YLuO3 (R-3), (0001) surface plane, 9.9 Å thick film; r²SCAN+SOC; ionization potential 3.38 eV
CaMgF4 (C2/c), (110) surface plane, 9.6 Å thick film; HSE; ionization potential 8.79 eV
CaMgGe (Pnma), (001) surface plane, 4.1 Å thick film; GGA-PBEsol; ionization potential 2.66 eV
Pt3TeS4Se, 2D form; r²SCAN+SOC (remark: doubtful); ionization potential 5.55 eV
YI3, V_I⁰ (2-fold site) in a sheet, 32-atom host supercell; HISS (remark: doubtful); ionization potential 4.62 eV
Pb4SSe3 (C2/m), (010) surface plane, 4.3 Å thick film; HSE; ionization potential 5.19 eV
NaMoO3F (P21/m), (010) surface plane, 3.7 Å thick film; GGA-PBEsol; ionization potential 8.07 eV
scheelite RbReO4, (001) surface plane, 9.7 Å thick film; GGA-PBEsol; ionization potential 7.57 eV